Simulation summary

Crystal, System, Theory, Remark, Result
hydroxylated α-cristobalite SiO2(101) with 4.9 single silanols per nm², "reaction O-SiH2(NEt2)* + O → O-SiH(NEt2)* + OH (hydrogen abstraction by a radical; following O-H* + SiH2(NEt2)2 → O-SiH2(NEt2)* + HNEt2; the grafted Si is bonded to one O of the surface), surface supercell of 1.63 nm²", rev-vdW-DF2//r2SCAN+rVV10, not checked against measurements; the path was followed in a higher electronic state, "energy of the adsorbed products relative to the separated reactants, before desorption -6.64 eV; desorption energy of the gas-phase product 6.01 eV"
dissociation of adsorbed AlH3(N(CH3)3) into adsorbed AlH2(N(CH3)3) and an adsorbed H atom on the (110) surface of W, -, RPBE//rev-vdW-DF2, this method puts whole depositions too far uphill, reaction energy with each species adsorbed separately -0.15 eV
the reaction Al(N(CH3)2)3* → Al(N(CH3)2)2* + N(CH3)2* on Al/Ir-terminated IrAl(110), -, RPBE//rev-vdW-DF2, this method puts whole depositions too far uphill, reaction energy with each species adsorbed separately -0.06 eV
Mo(110) clean surface, "reaction AlCl3 → AlCl2* + Cl* (dissociative adsorption), surface supercell of 1.12 nm²", RPBE//r2SCAN+rVV10, not checked against measurements; other bonds change too, E_rxn (product vs. separated reactants) -2.31 eV
reaction H2O2* + Cl* → OOH* + HCl* on the Rh(111) surface, -, r2SCAN+rVV10//rev-vdW-DF2, not checked against measurements; a bond is so stretched that an adsorbate may be little more than its pieces; the slab's lower magnetic state isn't used, reaction energy with each species adsorbed separately 1.48 eV
"elementary step *SiH3I → *SiH2I + *H on the Si/Ti-terminated (131) facet of TiSi2 (C54 structure, a < b < c)", -, RPBE//rev-vdW-DF2, not checked against measurements, reaction energy with each species adsorbed separately -0.38 eV
elementary step CHCHCHCCH* + * → CHCHCHC* + CH* on Si-terminated CoSi2(111), -, RPBE//rev-vdW-DF2, not checked against measurements, reaction energy with each species adsorbed separately 1.55 eV
"hydroxylated monoclinic-phase HfO2 (-111), OH site density 2.3 per nm² terminal plus 2.3 per nm² bridging", "reaction O-HfCl3* + OH → O-HfCl2(OH)* + Cl (ligand's substitution by a radical; following O-H* + HfCl4 → O-HfCl3* + HCl; the grafted Hf is bonded to two O and one OH of the surface), surface supercell of 1.31 nm²", ωB97M-V//r2SCAN+rVV10, not checked against measurements, "reaction energy ΔE, separated reactants → separated products -0.89 eV"
reaction of adsorbed MoF5 with adsorbed H to form adsorbed MoF4 and adsorbed HF on the Si-terminated (112) surface of MoSi2 in the tetragonal structure, -, optB88-vdW//rev-vdW-DF2, this method puts whole depositions too far uphill, reaction energy with each species adsorbed separately 1.12 eV
"bare Si(100), with buckled dimers (p(2×2))", "reaction BCl3 → BCl2* + Cl* (dissociative adsorption), simulation cell of area 1.18 nm²", HSE06-D3(BJ)//r2SCAN+rVV10, not checked against measurements, "energy change on forming the product from the separated reactants -2.16 eV; reaction energy (from the separated reactants to the product, at the best site found) -2.45 eV"
reaction HCOOH* + Cl* → HCOO* + HCl* on the Ru(0001) surface, -, rev-vdW-DF2, not checked against measurements, reaction energy with each species adsorbed separately 0.93 eV
the reaction cyclo[CCHCHCHCHCH]* + O* → cyclo[CCCHCHCHCH]* + OH* on Ir(111), -, rev-vdW-DF2, not checked against measurements, reaction energy with each species adsorbed separately 0.52 eV
the reaction Ti(NH3)Cp2* → Ti(NH3)(Cp)* + (Cp)* on N/Ti-terminated TiN(100), -, r2SCAN+rVV10//rev-vdW-DF2, this method puts whole depositions too far uphill, reaction energy with each species adsorbed separately 0.03 eV
the reaction Mo(NH3)F* → Mo(NH2)F* + H* on Mo/N-terminated β-Mo2N(001), -, r2SCAN+rVV10//rev-vdW-DF2, this method puts whole depositions too far uphill, reaction energy with each species adsorbed separately -1.12 eV
amorphous SiO2 with one OH group to six Si (modelled as Si36O75H6), "reaction Si-O + H2O → Si-OH + H-O of one molecule with one Si-O bond, at one 1.62 Å bond picked for a low product, with the attacked Si bonded to 4 O, and the leaving O to 2 Si at an angle of 152° to the bond", r2SCAN+rVV10, this method missed its lab check on reaction energies; the glass is a bond-switching model, product-state energy with the free molecule plus empty glass as the zero of energy (negative = more stable) -0.86 eV
"bare Ge(100), with buckled dimers (p(2×2))", "reaction SiH3Me → SiH2Me* + H* (SiH3Me = methylsilane), 1.28 nm² cell", optB88-vdW//r2SCAN+rVV10, not checked against measurements, "final-state energy with products adsorbed, relative to reactants at infinite separation -1.27 eV"
porous organosilicate glass (SiCOH) with a CH3:Si ratio of 2:3 (Si27C18O45H54 model), "reaction Si-O + HF → Si-F + H-O of one molecule with one Si-O bond, at one 1.63 Å bond selected for a low product energy, attacked Si coordinated by 3 O and 1 C, leaving O by 2 Si, Si–O–Si angle 138°", r2SCAN on r2SCAN+rVV10 geometries, the same calculation in r2SCAN+rVV10 missed its lab check on reaction energies; the glass is a bond-switching model, product-state energy with the free molecule plus empty glass as the zero of energy (negative = more stable) -0.60 eV
"amorphous MoO3 with an OH density of 4.1 nm⁻², as a model of native Mo oxide", "reaction O-[C6H11]* + MoCl5 → O-MoCl4* + [C6H11]Cl at a full inhibitor layer of 3-hexyne (bound by hexyne + H* → C6H11*; 2.7 per nm²), less one molecule per cell,, supercell area of 1.46 nm²", HSE06-D3(BJ)//r2SCAN+rVV10, not checked against measurements; a structure isn't fully relaxed; one patch of a glass that a learned potential made, "final-state energy with products adsorbed, relative to reactants at infinite separation 0.04 eV"
elementary step RuH2(ads) + H(ads) → RuH(ads) + H2(ads) on the Al-terminated (100) surface of RuAl, -, r2SCAN+rVV10//rev-vdW-DF2, this method puts whole depositions too far uphill, reaction energy with each species adsorbed separately 1.17 eV
the reaction CH2C(O)CHC(CH2)O* → CH2C(O)CHC(CH)O* + H* on Co(0001), -, rev-vdW-DF2, not checked against measurements, reaction energy with each species adsorbed separately 0.21 eV
"Br atom transfer from adsorbed SiH3Br to the Si-terminated TaSi2(10-12) surface, leaving SiH3*", -, r2SCAN+rVV10//rev-vdW-DF2, not checked against measurements, reaction energy with each species adsorbed separately -1.44 eV
a-Si3N4 surface bearing 4.3 NH2 groups and 4.3 NH groups per nm², "reaction CHO2* + H* → HCOOH at a full inhibitor layer of HCOOH (bound by HCOOH + NH2* → CHO2* + NH3; 4.3 per nm²), supercell area of 1.16 nm²", optB88-vdW//r2SCAN+rVV10, r2SCAN+rVV10 missed its lab check on layers' densities and losses; its edge-sharing tetrahedra may be unusually reactive; one patch of a glass that a learned potential made; the slab has a lower form, reaction energy with products at infinite separation 4.65 eV
CHCHCHCCH* → CHCHCCH* + CH* on Si-terminated IrSi(011) (b < a < c), -, RPBE//rev-vdW-DF2, not checked against measurements, reaction energy with each species adsorbed separately 0.70 eV
elementary step Nb(CH3O)4* + * → Nb(CH3O)3* + CH3O* on Si-terminated NbSi2(10-12), -, rev-vdW-DF2, this method puts whole depositions too far uphill, reaction energy with each species adsorbed separately -0.45 eV
non-crystalline Al2O3 with 7.2 surface OH groups per square nanometer, "reaction O-H* + AlMe3 → O-AlMe2* + CH4 (AlMe3 = trimethylaluminium), supercell area of 1.11 nm²", HSE06-D3(BJ)//r2SCAN+rVV10, not checked against measurements; one patch of a glass that a learned potential made; the slab has a lower form, "final-state energy with products adsorbed, relative to reactants at infinite separation -3.57 eV; overall reaction energy, separated reactants to separated products -3.34 eV; E_des of the gaseous product 0.23 eV"
"H atom transfer from adsorbed SiHCl to the Si-terminated Mo3Si(110) surface, leaving SiCl*", -, rev-vdW-DF2, not checked against measurements, reaction energy with each species adsorbed separately 0.21 eV
reaction Co(iPr-amd)* → Co* + iPr-amd* on Co/Si-terminated CoSi(100), "iPr-amd: N,N'-diisopropylacetamidinate", RPBE//rev-vdW-DF2, this method puts whole depositions too far uphill, reaction energy with each species adsorbed separately 0.13 eV
*SiCl3N(C(CH3)(NCH3))(CH3) → *Me-amd + *SiCl3 on NiSi2(111) (Si-term.), "Me-amd: N,N'-dimethylacetamidinate", rev-vdW-DF2, "not checked against measurements; a lower, chelated state may have been missed", reaction energy with each species adsorbed separately -1.15 eV
amorphous Ta2O5 with 4.7 OH per nm², "reaction O-H* + Hf(MeCp)2Me2 → O-Hf(MeCp)2Me* + CH4 (Hf(MeCp)2Me2 = dimethylbis(methylcyclopentadienyl)hafnium), 1.27 nm² cell", HSE06-D3(BJ)//r2SCAN+rVV10, not checked against measurements; one patch of a glass that a learned potential made; the slab has a lower form, "final-state energy with products adsorbed, relative to reactants at infinite separation -3.47 eV; overall reaction energy, separated reactants to separated products -3.19 eV; E_des of the gaseous product 0.28 eV"
surface dissociation step NH3* + * → NH2* + H* on Al/Rh-terminated RhAl(110), -, RPBE//rev-vdW-DF2, not checked against measurements, reaction energy with each species adsorbed separately 0.07 eV
CH3C(CH)NC(CH3)(O)O* → CH3C(CH)N* + CH3C(O)O* on Cu(111), -, RPBE//rev-vdW-DF2, not checked against measurements, reaction energy with each species adsorbed separately -1.07 eV
SiHBr3* → SiBr3* + H* on Si-terminated TiSi(210) (b < c < a), -, RPBE//rev-vdW-DF2, not checked against measurements, reaction energy with each species adsorbed separately -0.38 eV